Calculated properties

## Sn5Ge11 (P3m1), Bi substituting for Sn (site 4 of 5), 20% Bi
PBEsol results
unit-cell edge length a: 4.211 Å
lattice constant c: 28.11 Å
⟨d⟩ from the doped site to its 4 NNs: 2.773 Å
volumetric strain based on volume per atom: 2.294 %